With DFT-r2SCAN, we obtain for Al on Zn's site next to Li on Zn's site in zinc-blende ZnSe in F-43m (charge 0) a ⟨q_Bader⟩ over 2 Zn atoms at 5.3 Å from the defect centre of 0.80 e and a ⟨q_Bader⟩ over 2 Zn atoms at 6.0 Å from the defect centre of 0.80 e.
Calculations on Zn diffusion by exchange with a vacancy in ZrB2 in P6/mmm (Zr-site substitutional–vacancy pair, vacancy also on the Zr site) with DFT-r2SCAN yield a zinc Bader net charge in the minimum-energy state of 0.67 e, a magnetic moment of Zn in the lowest-energy state of 0 μ_B, a defect-induced volume change upon relaxation, lowest-energy state of -4.3 Å^3, a shortest Zn–B interatomic distance in the most stable configuration of 2.18 Å and a shortest Zn–Zr interatomic distance in the most stable configuration of 2.83 Å.